monoclinic Ta<sub>3</sub>VO<sub>10</sub> (Pm) / LDA / volume 12.9 Å^3/atom
Ga4NAsSb2 (R3m) / MACE-MPA-0 (machine-learned potential) (remark: without LO-TO splitting) / maximum zone-center phonon frequency (no LO-TO splitting) 531 cm⁻¹
monoclinic BaPbZr<sub>2</sub>O<sub>6</sub> (Cm), -0.75% (100) biaxial strain / HSE06@PBE / computed energy band gap 5.17 eV
monoclinic IrNi<sub>3</sub>Si<sub>4</sub> (Pm), -1% (100) biaxial strain / MACE-MPA-0 (machine-learned potential) / volume 12.6 Å^3/atom
orthorhombic TaNb<sub>2</sub>N<sub>3</sub> (Amm2), uniaxially strained by +1.5% along [010] / MACE-MPA-0 (machine-learned potential) / volume 11.0 Å^3/atom
trigonal Zn<sub>3</sub>S<sub>2</sub>Se (P3m1), +1.5% (0001) biaxial strain / PBEsol / average electron effective mass 0.14 m₀
Si / PBE / modulus of rigidity (Hill average) 62.12 GPa / Young's modulus E in the Hill approximation 151.1 GPa / E − E<sub>lonsdaleite</sub> -11.16 meV/atom / Poisson's ratio (Hill) 0.216 / H<sub>V</sub> (empirical estimate) 9.380 GPa [measured: shear modulus = 64 GPa (300 K), Young's modulus = 179 GPa (diamond cubic, 298 K), Poisson's ratio = 0.27 (298 K), Knoop hardness = 1150 kgf/mm² (cubic, 298 K)]
tetragonal ordered Si<sub>0.5</sub>Sn<sub>0.5</sub> (I-4m2) / r2SCAN / lattice parameter a 5.322 Å / lattice parameter c 3.043 Å / crystal density 5.658 g cm⁻³ / mean nearest-neighbor separation 2.767 Å / closest interatomic contact involving tin 2.767 Å
trigonal LaTiBiO<sub>6</sub> (P312) / PBE / modulus of rigidity (Hill average) 44.94 GPa / Young's modulus E in the Hill approximation 119.9 GPa / elastic stiffness c11 211.3 GPa / elastic stiffness c12 115.5 GPa / elastic stiffness c13 81.64 GPa
tetragonal Cs<sub>2</sub>FCl (P4/mbm) / HSE06@PBE / computed energy band gap 6.27 eV
orthorhombic ZrTaTi<sub>2</sub>Si<sub>4</sub> (Pmmm), at 2 GPa / PBEsol / d<sub>max</sub> from Si to its first coordination shell 2.934 Å / ΔV/V<sub>0</sub> -1.372 %
monoclinic Sc<sub>5</sub>In<sub>2</sub>N<sub>7</sub> (C2/m), -2.25% (001) biaxial strain / PET-OMat-S (machine-learned potential) / volume 11.6 Å^3/atom
trigonal ordered GaSe<sub>0.75</sub>S<sub>0.25</sub> (P3m1), uniaxially strained by +1% along [1-100] / HSE06@PBE / computed energy band gap 1.53 eV
GaAl2As3 (P3m1) / PET-OMAD-S+D3(BJ) (machine-learned potential) / volume 22.2 Å^3/atom
InGaNSb (R3m) / PBE / DOS within ~0.2 eV of E<sub>F</sub> 0.239 states/eV per atom
BaSiO3 (Amm2), -1% biaxial strain in the (001) plane / RPBE / volume 13.9 Å^3/atom